Calculated properties

Compound	System	Method	Remark	Result
SiH3Cl/Si(100)-(2×1)-Cl (one Cl bonded to each dimer atom)	molecular adsorption, coverage 0.85 nm⁻²	r2SCAN+rVV10	not checked against measurements	Ead (negative values indicate attraction to the surface) -0.20 eV
Cl2 on amorphous SiO2 with 4.1 OH/nm²	molecular adsorption, coverage 0.69 nm⁻²	RPBE-D3//r2SCAN+rVV10	the same calculation in r2SCAN+rVV10 missed its lab check; one small patch, and a learned potential made the glass; the surface is metastable, as it has a lower form	Ead (negative values indicate attraction to the surface) -0.41 eV
AlI adsorbed on the mixed aluminum/nickel-terminated (110) face of NiAl already covered with 3.2 iodine atoms per square nanometer	in-plane cell area 0.94 nm²	RPBE//rev-vdW-DF2	the same calculation in rev-vdW-DF2 missed its lab check on clean surfaces	adsorption energy, with more negative values meaning stronger binding -2.16 eV; ΔΔE_ads vs. clean surface (positive = weaker binding) -0.11 eV
Mo(CO)6 on an otherwise clean Mo(110) surface	molecular adsorption, coverage 0.89 nm⁻²	vdW-DF2	the same calculation in r2SCAN+rVV10 missed its lab check; partly dissociated, with a bond stretched by over 18%	Ead (negative values indicate attraction to the surface) -2.21 eV
H2S/Ge(100)-(2×1)-Cl (one Cl bonded to each dimer atom)	molecular adsorption, coverage 0.78 nm⁻²	RPA+rSE@PBEsol//r2SCAN+rVV10	not checked against measurements	Ead (negative values indicate attraction to the surface) -0.18 eV
dicobalt hexacarbonyl tert-butylacetylene adsorbed on Si0.5Ge0.5(100)-(2×1), with one H on each dimer atom	molecular adsorption, coverage 0.41 nm⁻²	ωB97M-V//r2SCAN+rVV10	not checked against measurements; one random arrangement of the alloy	Ead (negative values indicate attraction to the surface) -0.75 eV
SiMe4 adsorbed on TiN(111), with a full layer of O in the places of the next N	molecular adsorption, coverage 1.08 nm⁻²	vdW-DF2	not checked against measurements; an idealized termination	Ead (negative values indicate attraction to the surface) -0.36 eV
GaMe3 adsorbed on amorphous Si3N4 with 4.3 NH2 and 4.3 NH per nm²	molecular adsorption, coverage 0.86 nm⁻²	rev-vdW-DF2//r2SCAN+rVV10	not checked against measurements; one small patch, and a learned potential made the glass; the surface is metastable, as it has a lower form	Ead (negative values indicate attraction to the surface) -1.07 eV
SiH3N(C(CH3)(NCH3))(CH3) adsorbed on Si-terminated IrSi(011) (axes b < a < c)	-	r2SCAN+rVV10//rev-vdW-DF2	the same calculation in rev-vdW-DF2 missed its lab check; some starts fell apart, so it may be short-lived	adsorption energy, with more negative values meaning stronger binding -2.03 eV; formation energy referenced to gas-phase CH4, NH3, SiH4 and H2 2.85 eV
PH3 adsorbed on GaN(0001), with OH on three in four of the top Ga atoms and H2O on the rest	coverage 0.95 per nm², intact	RPBE-D3//r2SCAN+rVV10	not checked against measurements; the slab has an unscreened polarization field; the surface is metastable, as it has a lower form	Ead (negative values indicate attraction to the surface) -0.25 eV
Ru(dmpd)2 adsorbed on Ru(0001) precovered with 7.5 O per nm²	1.59 nm² cell, dmpd: 2,4-dimethylpentadienyl	r2SCAN+rVV10//rev-vdW-DF2	the same calculation in rev-vdW-DF2 missed its lab check on clean surfaces	adsorption energy, with more negative values meaning stronger binding -1.44 eV; ΔΔE_ads vs. clean surface (positive = weaker binding) 0.09 eV
atomic Cl adsorbed on bare amorphous Al2O3	θ = 0.90 nm⁻²	HSE06-D3//r2SCAN+rVV10	not checked against measurements; one small patch, and a learned potential made the glass	Ead (negative values indicate attraction to the surface) -1.63 eV; E_ads (vs. ½ Cl2) -0.31 eV
SiMe3(OMe) adsorbed on hydroxylated monoclinic ZrO2(-111), with 4.5 bridging OH per nm²	molecular adsorption, coverage 0.75 nm⁻²	RPA@PBEsol//r2SCAN+rVV10	not checked against measurements; a bond of the surface opens	Ead (negative values indicate attraction to the surface) -0.85 eV
SiH2I2 adsorbed on (112)-oriented, Si-terminated tetragonal MoSi2 after predeposition of 16.9 Si atoms per nm²	in-plane cell area 1.24 nm²	RPBE//rev-vdW-DF2	the same calculation in rev-vdW-DF2 missed its lab check on clean surfaces; the surface itself rearranges; the layer rearranges into a lower form than its reference; the layer has a lower arrangement that the search missed	adsorption energy, with more negative values meaning stronger binding 0.28 eV; ΔΔE_ads vs. clean surface (positive = weaker binding) 0.11 eV
atomic Br adsorbed on Si-terminated tetragonal WSi2(112)	-	rev-vdW-DF2	this method missed its lab check	adsorption energy, with more negative values meaning stronger binding -3.29 eV; formation energy referenced to gas-phase HBr and H2 -1.60 eV
GaEt3 adsorbed on fluorinated monoclinic HfO2(001), with 7.6 bridging F per nm²	coverage 0.95 per nm², intact	RPBE-D3//r2SCAN+rVV10	not checked against measurements; one of several forms of this termination; the surface is metastable, as it has a lower form	Ead (negative values indicate attraction to the surface) -0.90 eV